Simulation summary

compound, symmetry, system, functional, remark, result
the reaction MoCl4* + Si* → MoCl3* + SiCl* on Si-terminated Mo5Si3(110), -, -, harmonic transition-state theory on RPBE//rev-vdW-DF2, "a bond is so stretched that an adsorbate may be little more than its pieces; the barrier may be far too high, as the path may not begin at the reactant's lowest pose; the path may not begin at the reactant's pose", "log10 of the forward rate constant in s⁻¹ at 200 °C, per site at unit coverages 5.5; log10 of the forward rate constant in s⁻¹ at 300 °C, per site at unit coverages 6.9; log10 of the forward rate constant in s⁻¹ at 400 °C, per site at unit coverages 7.9"
IrAl, Pm-3m, "Mo migration by the vacancy mechanism, on Al's site, paired with a vacancy of Al", DFT (r2SCAN), this method missed its lab check; the ideal crystal is unstable in this method, extrinsic diffusion activation energy (fixed vacancy concentration) 3.54 eV